Calculated properties

ScZrZnCd in I4/mmm
functional: GGA-PBEsol
remark: without LO-TO splitting
highest zone-center phonon: 250 cm⁻¹

c-AsB, -2% uniaxial strain along [001]
functional: SCAN+rVV10
energy relative to the unstrained cell: 4.574 meV/atom
uniaxial stress, positive in tension: -5.285 GPa

CsF5Sn2 in I4/mmm, on the lattice of CsPb2F5
functional: HSE06
calculated band gap: 3.94 eV

ZnCu2GeTeSe3 in Cm
functional: HSE06
formation energy: -0.43 eV per atom

Li5Na3S4 in Pm
functional: HSE06
mean distance from Li to its 3 nearest neighbours: 2.487 Å
mean distance from Na to its 3 nearest neighbours: 2.754 Å

HfN4Ta4Zr3 in I4mm
functional: GGA-PBEsol
remark: without LO-TO splitting
highest zone-center phonon: 588 cm⁻¹

Ga2LuPt2Sr in P-3m1
functional: HSE06
calculated band gap: 0.00 eV

CdFrI3 in Pm-3m
functional: optPBE-vdW
highest zone-centre vibration of the computed cell: 99.93 cm⁻¹
Poisson's ratio (Hill average): 0.290
longitudinal speed of sound in a polycrystal: 2.493 km/s
transverse speed of sound in a polycrystal: 1.355 km/s
elastic Debye temperature: 127.2 K